Simulation summary

Formula, Symmetry, System, Theory, Average outward breathing displacement of the defect's nearest neighbours [angstrom], Largest atomic shift in the host crystal [angstrom]
Ge7Si3, No. 160, "neutral Va(Si) (site 3 of 3), 30-atom cell", GGA-PBEsol, -0.302, 0.342
SrCuSb, No. 194, "neutral Cu(Sb), 24-atom cell", r²SCAN, -0.099, 0.099
Al3GaO6, Cm, "neutral Al vacancy (site 2 of 3), 30-atom cell", GGA-PBE, 0.147, 0.194
WSiC2, No. 160, "neutral C(Si), 28-atom cell", GGA-PBEsol, -0.278, 0.350
TiTa2NbAl12, Pmmm, "neutral Nb-on-Al antisite (site 1 of 6), 32-atom cell", GGA-PBE, 0.020, 0.067
TaTi3Se8, No. 164, "neutral Va(Ti) (site 1 of 2), 36-atom cell", PBE+D3(BJ), -0.089, 0.126
GeSb2S2Te2, No. 160, "neutral Va(Sb) (site 1 of 2), 28-atom cell", rev-vdW-DF2, 0.083, 0.287
Mg3GaAlO6, No. 160, "neutral Va(O) (site 3 of 6), 44-atom cell", r²SCAN, -0.069, 0.194
Ge3Si, P-4m2, "neutral Ge vacancy (next to 2 Ge and 2 Si), 32-atom cell", GGA-PBE, -0.202, 0.354
Cd2Zn4Se3Te3, No. 156, "neutral Va(Te) (site 1 of 3), 36-atom cell", GGA-PBEsol, -0.431, 0.861
Mo2S2SeTe, P3m1, "neutral Mo-on-Se antisite, 24-atom cell", rev-vdW-DF2, -0.055, 0.060
Ga2PSb, No. 115, "neutral P(Ga), 32-atom cell", GGA-PBE, 0.006, 0.207
CuGaSSe, No. 24, "neutral Va(Se), 32-atom cell", GGA-PBE, 0.027, 0.569
RbAu3O2, P-3m1, "neutral Au vacancy, 36-atom cell", GGA-PBE, 0.152, 0.694
WSSe, No. 187, "neutral Va(Se), 24-atom cell", PBE+D3(BJ), -0.077, 0.098
InGaAl2O6, No. 146, "neutral In(Ga), 40-atom cell", GGA-PBEsol, 0.105, 0.166
ScNi2Si2, I4/mmm, "neutral Ni-on-Si antisite, 25-atom cell", GGA-PBE, -0.001, 0.040
Li2ClBr, No. 156, "neutral Va(Li) (next to 1 Br and 3 Cl), 36-atom cell", GGA-PBEsol, 0.090, 0.168
Ag6AlSn, Pmm2, "neutral Ag vacancy (site 3 of 4), 32-atom cell", GGA-PBE, -0.040, 0.130
Sc3AlInN5, No. 8, "neutral Va(Sc) (site 3 of 3), 30-atom cell", GGA-PBE, 0.150, 0.200
TiSiC2, No. 186, "neutral Si(C) (next to 3 Si and 1 Ti), 32-atom cell", GGA-PBE, 0.282, 0.723
GaAlNAs, P3m1, "neutral Al-on-Ga antisite, 36-atom cell", r²SCAN, -0.079, 0.081
In3GaAl2Sb6, No. 156, "neutral In(Sb) (next to 4 Al), 36-atom cell", r²SCAN, -0.024, 0.081
Ge2N2O, No. 8, "neutral Va(N), 30-atom cell", GGA-PBE, -0.096, 0.270